{"formula": "Rb₂SSe₃SrZn₂", "sg": "Cm", "xc": "HSE06 hybrid DFT", "remark": "doubtful: it includes the strain energy of another functional's geometry", "mixing energy relative to Rb₂SrZn₂S₄ and Rb₂SrZn₂Se₄ in the C2/m structure [meV per atom]": 8.884}
{"formula": "BaHSI", "sg": "P63mc", "case": "neutral H vacancy, 32-atom cell, from the pure elements", "xc": "HSE06 hybrid DFT", "ΔEf [eV]": 1.65}
{"formula": "Co₃Cu₂", "sg": "Cm", "case": "neutral point defect V_Co (site 6 of 6), 30-atom host supercell", "xc": "r2SCAN+rVV10", "DOS near EF (about ±0.4 eV) [states/eV per atom]": 0.728, "spin polarization near the Fermi level [%]": -62.12, "total spin magnetic moment of the cell [μ_B]": 31.93, "maximum local spin moment [μ_B]": 1.998}
{"formula": "Ba2MgAu", "sg": "R3m", "case": "(11-20) surface, 4.7 Å film", "xc": "DFT (PBEsol)", "surface energy [J m⁻²]": 0.42}
{"formula": "Br₄Na₂Sn", "sg": "Cmmm", "case": "neutral point defect V_Br (5-fold site), 28-atom host supercell", "xc": "optB86b-vdW", "total spin magnetic moment of the cell [μ_B]": 1.003, "maximum local spin moment [μ_B]": 0.416}
{"formula": "Ag₂GeHgSSe₃", "sg": "Cm", "case": "(0 1 0) slab, film thickness 16.6 Å", "xc": "DFT (PBEsol)", "electron affinity χ [eV]": 5.19}
{"formula": "PtSe", "sg": "P4₂/m", "xc": "DFT (PBEsol)", "heat of formation [eV atom⁻¹]": -0.28}
{"formula": "NbO₄Ti", "sg": "I4₁md", "case": "(1 1 0) slab, film thickness 7.1 Å", "xc": "HSE06 hybrid DFT", "E_vac − EF [eV]": 4.20}
{"formula": "Pd₈PtSr₃", "sg": "C2/m", "case": "neutral point defect Srᵢ, 36-atom host supercell", "xc": "r2SCAN meta-GGA", "maximum displacement of a host atom from its unrelaxed position [Å]": 1.330}
{"formula": "AsN₄O₄Sb₃", "sg": "P1", "xc": "r2SCAN meta-GGA", "ρ_calc [g cm⁻³]": 4.154, "average distance from each atom to its closest neighbor [Å]": 1.857, "lattice parameter along the a axis [Å]": 5.373, "length of lattice vector b [Å]": 5.397, "lattice constant c [Å]": 7.755, "avg. distance from Sb to its 4 NNs [Å]": 1.939}
{"formula": "HfMgSc₂", "sg": "R3̄m", "xc": "r2SCAN+SOC", "remark": "doubtful: it includes the strain energy of another functional's geometry", "heat of formation [eV atom⁻¹]": 0.01}
{"formula": "AlN₃Sc₂", "sg": "Pmmn", "case": "point defect Zr_Sc (site 2 of 2), 1 of 16 replaced", "xc": "DFT (PBEsol)", "calculated largest eigenvalue gap in the neighborhood of the Fermi level [eV]": 0.314, "calculated E_LUMO − E_HOMO [eV]": 0.000}
{"formula": "NbPd₁₄Ti", "sg": "Cmmm", "xc": "MACE-MPA-0 (machine-learned potential)", "cell volume per atom [A^3/atom]": 15.4}
{"formula": "Hf₂IrNZr", "sg": "Cmcm", "case": "point defect Pb_Ir, 1 of 6 replaced", "xc": "PET-OMAD-S (machine-learned potential)", "substitution energy E_sub [eV]": 1.99}
{"formula": "AlAuCa", "sg": "Pnma", "case": "neutral point defect Auᵢ, 24-atom host supercell", "xc": "WC", "DOS near EF (about ±0.4 eV) [states/eV per atom]": 0.454}
{"formula": "ordered SrSe₀.₈Te₀.₂", "sg": "I4/m", "case": "(0 0 1) slab, film thickness 12.6 Å", "xc": "DFT (PBEsol)", "electron affinity χ [eV]": 2.54}